DFT results

crystal, case, method, remark, work function of the bare surface [eV]
bare Pt(111), "ordered monolayer of the alkyne C20H38 (R-C≡CH → RCC* + ½ H2, R = octadecyl), 4.28 molecules per nm², 2 per cell", rev-vdW-DF2, not checked against measurements, 5.98
bare (111)-oriented iridium surface, "ordered monolayer of the thiol C11H24S (R-SH → RS* + ½ H2, R = undecyl), 3.93 molecules per nm², 1 per cell", r2SCAN+rVV10 on rev-vdW-DF2 geometries, not checked against measurements, 5.63
bare RuAl(110), "ordered monolayer of the thiol C6HF5S (R-SH → RS* + ½ H2, R = pentafluorophenyl), 2.66 molecules per nm², 1 per cell", rev-vdW-DF2, not checked against measurements; r2SCAN+rVV10's magnetism here may be an artefact, 4.94
bare (111)-oriented aluminum surface, "ordered monolayer of the carboxylic acid C5H10O2 (R-COOH → RCOO* + ½ H2, R = butyl), 4.84 molecules per nm², 1 per cell", r2SCAN+rVV10 on rev-vdW-DF2 geometries, not checked against measurements, 4.21
"bare θ-TaN(0001), ending in Ta", "ordered monolayer of the phosphonic acid C18H39O3P (R-PO(OH)2 → RPO3H* + ½ H2, R = octadecyl), 3.84 molecules per nm², 2 per cell", optB88-vdW on rev-vdW-DF2 geometries, not checked against measurements; noisy by about 0.05 eV, 5.26
bare (0001)-oriented ruthenium surface, "ordered monolayer of the thiol C6HF5S (R-SH → RS* + ½ H2, R = pentafluorophenyl), 3.17 molecules per nm², 2 per cell", rev-vdW-DF2, not checked against measurements, 5.35
bare (111)-oriented silver surface, "ordered monolayer of the thiol C11H24OS (R-SH → RS* + ½ H2, R = 11-hydroxyundecyl), 5.56 molecules per nm², 2 per cell", r2SCAN+rVV10 on rev-vdW-DF2 geometries, not checked against measurements, 4.53
bare Rh(111), "ordered monolayer of the phosphonic acid C11H25O4P (R-PO(OH)2 → RPO3H* + ½ H2, R = 11-hydroxyundecyl), 4.02 molecules per nm², 1 per cell", optB88-vdW on rev-vdW-DF2 geometries, not checked against measurements; noisy by about 0.05 eV, 5.47
bare (111)-oriented nickel surface, "ordered monolayer of the alkyne C20H38 (R-C≡CH → RCC* + ½ H2, R = octadecyl), 3.85 molecules per nm², 1 per cell", optB88-vdW on rev-vdW-DF2 geometries, not checked against measurements; noisy by about 0.05 eV, 5.40
unmodified NiAl (110) surface, "ordered monolayer of the phosphonic acid C18H39O3P (R-PO(OH)2 → RPO3H* + ½ H2, R = octadecyl), 3.46 molecules per nm², 2 per cell", optB88-vdW on rev-vdW-DF2 geometries, not checked against measurements; noisy by about 0.05 eV, 4.89
bare Au(111), "ordered monolayer of the sulfonic acid C6H6O3S (R-SO3H → RSO3* + ½ H2, R = phenyl), 3.43 molecules per nm², 1 per cell", optB88-vdW on rev-vdW-DF2 geometries, not checked against measurements; noisy by about 0.05 eV; without the herringbone reconstruction, 5.49
bare (110)-oriented tantalum surface, "ordered monolayer of the alkyne C6H10 (R-C≡CH → RCC* + ½ H2, R = butyl), 3.72 molecules per nm², 2 per cell", optB88-vdW on rev-vdW-DF2 geometries, not checked against measurements; noisy by about 0.05 eV, 4.99
bare (110)-oriented copper surface, "ordered monolayer of the phosphonic acid C6H7O3P (R-PO(OH)2 → RPO3H* + ½ H2, R = phenyl), 4.46 molecules per nm², 2 per cell", r2SCAN+rVV10 on rev-vdW-DF2 geometries, not checked against measurements, 4.56
pristine (001) surface of β-Mo2N, "ordered monolayer of the carboxylic acid C5H10O2 (R-COOH → RCOO* + ½ H2, R = butyl), 3.69 molecules per nm², 2 per cell", rev-vdW-DF2, not checked against measurements; r2SCAN+rVV10's magnetism here may be an artefact, 4.13
"bare tetragonal W2N(001), of the β-Mo2N type", "ordered monolayer of the amine C4H11N (R-NH2 → RNH2*, R = butyl), 5.46 molecules per nm², 1 per cell", r2SCAN+rVV10 on rev-vdW-DF2 geometries, not checked against measurements, 3.92